Calculations on Cu4GeO4 in P4_2/n, tetragonal with AMSET without the carriers' screening of phonons (r²SCAN's bands fitted to HSE06's, with spin-orbit coupling) yield a mobility of holes at 600 K by AMSET of 3 cm²/(V s), a peak power factor with holes at 600 K by AMSET of 6.3 μW/(cm K²), a Seebeck coefficient with 10¹⁹ holes per cm³ at 600 K by AMSET of 524 μV/K, a peak figure of merit with holes at 600 K for an assumed lattice of 0.31, a mobility of holes at 600 K by AMSET along the second-best axis of 3 cm²/(V s) and a rate at which polar phonons scatter holes in the pure crystal at 600 K of 217.1 per ps.

With r²SCAN+rVV10, we obtain for SSc2Si in Cmcm, orthorhombic a density of 3.51 g/cm³, an energy above competing phases of -2 meV/atom, a cohesive energy of 5.61 eV/atom and a states at Fermi level of 0.44 per eV per atom.

Calculations on the (11-20) facet of ordered HgTe0.8S0.2 in P3m1, trigonal with r²SCAN+rVV10 yield an ionization potential of 5.22 eV.

Calculations on the (111) facet of GeIn4S4 in Pa-3, cubic with r²SCAN yield an ionization potential of 5.65 eV.

With PBEsol against the same mixture relaxed again, we obtain for Ge2PtTm in Immm, orthorhombic (compare: mixture) an energy in PBEsol above the mixture of its competing phases of 1 meV per atom.

Calculations on Fe5Ga2Si in R-3m, rhombohedral (j: 0.3, double counting: fixed, bands: r2scan, kelvin: 600) with r²SCAN+DMFT at 600 K with J = 0.3 eV and a fixed double counting, paramagnetic, with an assumed rate for phonons (remark: with mostly assumed scattering) yield a paramagnet's resistivity at 600 K by DMFT of 212 μΩ cm.

With r²SCAN+rVV10, we obtain for LiS4Ti2 in C2/m, monoclinic a net moment of 0.00 μB per atom.

With r²SCAN, we obtain for scandium carbodiimide in R-3c, rhombohedral an electronic permittivity by r2SCAN of 4.32.

Calculations on the (201) surface of SrPd3Bi2 in C2/m with r²SCAN+rVV10 (remark: perhaps lowered by a distortion) yield a surface energy of 0.83 J/m².

With Meep, on r²SCAN, we obtain for CuMg2Zr in P4/nmm, tetragonal a contrast of the mask's dense lines of 94.0 % and a mask's difference in best focus between two pitches of 17.2 nm.

Calculations on Mg2HgZn2Se5 in C2 with HSE yield a theoretical least direct gap of 2.22 eV, a theoretical band gap with spin-orbit coupling of 2.09 eV, a density of 5.03 g/cm³ and an energy above competing phases of 12 meV/atom.

Calculations on ordered Mg0.5Zn0.5Se in P-4m2, tetragonal with r²SCAN yield a net moment of 0.00 μB per atom.